Simulation summary

- Heusler TiRu2Al (Fm-3m, no. 225): r2SCAN+SOC density of states within about 0.2 eV of the Fermi energy 0.870 states/eV per atom
- In3BSb4 (P4/mmm): HSE06 (remark: doubtful) density of states within about 0.2 eV of the Fermi energy 0.411 states/eV per atom
- Ti4IrNi3 (R-3m): SOGGA density of states within about 0.2 eV of the Fermi energy 1.209 states/eV per atom
- YSc2InN (P4/mmm, no. 123): r2SCAN+rVV10 density of states within about 0.2 eV of the Fermi energy 0.473 states/eV per atom
- β-WB (Cmcm), +1.2% biaxial strain in the (001) plane: PBEsol density of states within about 0.2 eV of the Fermi energy 0.423 states/eV per atom, mean carrier speed at the Fermi energy 6.441 10⁵ m/s, elastic strain energy 5.409 meV per atom, direction-averaged in-plane stress σip (positive for tension) 6.676 GPa
- PtCu6Al (P-6m2, no. 187), in the unit cell of PtCu6In: r2SCAN-L (remark: doubtful) density of states within about 0.2 eV of the Fermi energy 0.356 states/eV per atom
- ordered Nb2W2.5Mo0.5 (P4/mmm, no. 123), -0.8% uniaxial deformation along [100]: r2SCAN density of states within about 0.2 eV of the Fermi energy 0.490 states/eV per atom, elastic strain energy 1.223 meV per atom, σ_uniaxial (tensile > 0) -2.829 GPa
- Cd2SnCuS4 (Imm2, no. 44): r2SCAN+rVV10 density of states within about 0.2 eV of the Fermi energy 0.260 states/eV per atom
- MgGa2Te4 (I422, no. 97), at p = 4 GPa: r2SCAN density of states within about 0.2 eV of the Fermi energy 0.055 states/eV per atom
- Hf2PdN (Cmcm, no. 63), uniaxial ε_[100] = +3%, ε⊥ = 0: PBEsol density of states within about 0.2 eV of the Fermi energy 0.638 states/eV per atom, elastic strain energy 11.60 meV per atom, σ_uniaxial (tensile > 0) 8.236 GPa
- Zr3S3Se2Te (Cm, no. 8), (001) plane strained biaxially by -4.5%, remaining dimensions unchanged: rev-vdW-DF2 density of states within about 0.2 eV of the Fermi energy 0.184 states/eV per atom, elastic strain energy 40.46 meV per atom, direction-averaged in-plane stress σip (positive for tension) -6.301 GPa
- AgCuCl6 (R-3, no. 148), at p = 4.5 GPa: PBEsol+U density of states within about 0.2 eV of the Fermi energy 0.974 states/eV per atom
- SrAsF (Cmcm, no. 63), in the unit cell of BaAsF: HSE12 (remark: doubtful: the k-mesh, or the interpolation on it, may be too coarse) density of states within about 0.2 eV of the Fermi energy 0.159 states/eV per atom
- ordered K2Au2Sn0.5Ge0.5 (C2, no. 5): AM05 density of states within about 0.2 eV of the Fermi energy 0.252 states/eV per atom
- SrPbCu2As2 (P-3m1, no. 164): PBEsol density of states within about 0.2 eV of the Fermi energy 0.225 states/eV per atom
- TaNb2CN2 (P-3m1, no. 164): LDA (VWN) density of states within about 0.2 eV of the Fermi energy 0.437 states/eV per atom
- CoAgCu2Al6 (P3m1, no. 156): LDA density of states within about 0.2 eV of the Fermi energy 0.190 states/eV per atom
- Ti2MoS4Se2 (Cm, no. 8): rev-vdW-DF2 density of states within about 0.2 eV of the Fermi energy 0.543 states/eV per atom
- NiCu5 (Cmmm, no. 65), at p = 10 GPa: r2SCAN density of states within about 0.2 eV of the Fermi energy 0.348 states/eV per atom
- 2H-NbSe2 (P63/mmc), +2% uniaxial strain along [11-20], other dimensions held: r2SCAN+D3(BJ) density of states within about 0.2 eV of the Fermi energy 0.952 states/eV per atom, elastic strain energy 3.892 meV per atom, σ_uniaxial (tensile > 0) 2.798 GPa
- Pt2Pb5 (R-3m, no. 166): MS1 density of states within about 0.2 eV of the Fermi energy 0.479 states/eV per atom
- MoCo4Pt (F-43m, no. 216): TM (remark: doubtful) density of states within about 0.2 eV of the Fermi energy 1.456 states/eV per atom, spin polarization near EF -57.20 %, largest single-site spin moment (m_max) 1.500 μ_B
- Ti2Mo2C3N (R-3m, no. 166): AM05 density of states within about 0.2 eV of the Fermi energy 0.328 states/eV per atom
- NbMoCdC (P-3m1): r2SCAN density of states within about 0.2 eV of the Fermi energy 0.563 states/eV per atom